DFT results

crystal & symmetry & case & theory & remark & result \\
\hline
4H-SiC & - & substitutional Ir impurity at the Si site, polytype 4H, site Si_h, q = +1, N$_{def}$ = 1E20 cm^-3, carrier scattering excluded, direction-averaged & HSE06 (partly with r2SCAN force constants) + T-matrix and Boltzmann transport & the same calculation in r2SCAN missed its lab check on dopants that give free carriers; from a small supercell, whose images affect the defect strongly & κ$_{L}$ (300 K, defect mass perturbation only) 143 W m⁻¹ K⁻¹ \\
zinc-blende GaAs & F-43m & C on Ga's site, neutral, 1 unpaired electron & HSE06 (partly with r2SCAN force constants) + T-matrix and Boltzmann transport & the same calculation in r2SCAN missed its lab check; leaves out scattering by the defect's spin or reorientation; the change in the bonds probably reaches beyond the atoms calculated; from a small supercell, whose images affect the defect strongly & phonon thermal conductivity at 300 K and a defect density of 1 × 10¹⁷ cm⁻³ 46.2 W m⁻¹ K⁻¹; κ$_{L}$ at 300 K with 1 × 10¹⁸ defects/cm³ 45.8 W m⁻¹ K⁻¹; κ$_{ph}$ (T = 300 K, n$_{def}$ = 1 × 10¹⁹ cm⁻³) 42.8 W m⁻¹ K⁻¹; lattice heat conductivity for 1 × 10²⁰ defects per cubic centimetre at 300 K 28.6 W m⁻¹ K⁻¹; κ$_{L}$ at 300 K with 1 × 10²¹ defects/cm³ 11.4 W m⁻¹ K⁻¹ \\
zincblende Ge$_{0.5}$Si$_{0.5}$ & - & substitutional Re impurity at the Si site, ordered structure, -1 charge state, defect concentration 1×10²⁰ cm⁻³, electron-phonon scattering neglected & r2SCAN + T-matrix and Boltzmann transport & this method missed its lab check on dopants that give free carriers; the real, disordered material conducts heat much less well & LTC at 300 K with a 20 nm boundary MFP 7.64 W m⁻¹ K⁻¹; LTC at 300 K with a 100 nm boundary MFP 14.9 W m⁻¹ K⁻¹; LTC at 300 K with a 1000 nm boundary MFP 23.8 W m⁻¹ K⁻¹ \\
AlN & - & substitutional H impurity at the N site, q = -1, S = 1/2, H displaced into an interstitial-vacancy-like configuration, defect density 1e20 cm⁻³, without electron-phonon scattering, isotropic average & PBEsol (partly with r2SCAN force constants) + T-matrix and Boltzmann transport & the same calculation in r2SCAN missed its lab check on dopants that give free carriers; leaves out scattering by the defect's spin or reorientation; the change in the bonds probably reaches beyond the atoms calculated; from a small supercell, whose images affect the defect strongly & κ$_{L}$ (300 K, defect mass perturbation only) 294 W m⁻¹ K⁻¹ \\
ZnInGaO$_{4}$ & R3m & substitutional Ca impurity at the In site, ordered structure, -1 charge state, defect concentration 1×10²⁰ cm⁻³, electron-phonon scattering neglected & r2SCAN + T-matrix and Boltzmann transport & this method missed its lab check on dopants that give free carriers; the defect's scattering is probably a little low; the real, disordered material conducts heat much less well & 300 K lattice thermal conductivity k$_{⊥c}$ 25.1 W m⁻¹ K⁻¹; lattice thermal conductivity along the c axis at 300 K 18.7 W m⁻¹ K⁻¹ \\
C & Fd-3m & S on C's site, neutral, 1e20 defects/cm³ & HSE06 (partly with r2SCAN force constants) + T-matrix and Boltzmann transport & the same calculation in r2SCAN missed its lab check; from a small supercell, whose images affect the defect strongly; the force constants are rough & κ$_{L}$ (300 K, defect mass perturbation only) 1070 W m⁻¹ K⁻¹; κ$_{L}$ (300 K, defect IFC perturbation only) 581 W m⁻¹ K⁻¹ \\
InP & - & interstitial Cu atom, +1 charge state, excluding phonon scattering by free carriers & PBEsol (partly with r2SCAN force constants) + T-matrix and Boltzmann transport & the same calculation in r2SCAN missed its lab check on dopants that give free carriers; the defect's scattering is probably a little low; rough, as an atom is too loosely held to be harmonic & phonon thermal conductivity at 300 K and a defect density of 1 × 10¹⁷ cm⁻³ 51.0 W m⁻¹ K⁻¹; κ$_{L}$ at 300 K with 1 × 10¹⁸ defects/cm³ 49.6 W m⁻¹ K⁻¹; κ$_{ph}$ (T = 300 K, n$_{def}$ = 1 × 10¹⁹ cm⁻³) 40.7 W m⁻¹ K⁻¹; lattice heat conductivity for 1 × 10²⁰ defects per cubic centimetre at 300 K 21.2 W m⁻¹ K⁻¹; κ$_{L}$ at 300 K with 1 × 10²¹ defects/cm³ 9.21 W m⁻¹ K⁻¹ \\
cubic BAs & - & substitutional Al impurity at the B site, neutral point defects, number density 1·10²⁰ cm⁻³ & HSE06 (partly with r2SCAN force constants) + T-matrix and Boltzmann transport & the same calculation in r2SCAN missed its lab check & κ$_{L}$ (300 K, defect mass perturbation only) 968 W m⁻¹ K⁻¹; κ$_{L}$ (300 K, defect IFC perturbation only) 210 W m⁻¹ K⁻¹ \\